Computed values

Crystal	Symmetry	Method	Result
NiS2Te	R-3m	r2SCAN meta-GGA	resistivity times mean free path along worst axis 21.8 ×10⁻¹⁶ Ω m²
Y6NiSn2	P-62m	r2SCAN meta-GGA	resistivity times mean free path along worst axis 80.1 ×10⁻¹⁶ Ω m²; spin polarisation of current 14 %
MgPt6Ta	P4/mmm	r2SCAN meta-GGA	resistivity times mean free path along worst axis 20.1 ×10⁻¹⁶ Ω m²
CoNbZr	Fddd	r2SCAN meta-GGA	resistivity times mean free path along worst axis 19.5 ×10⁻¹⁶ Ω m²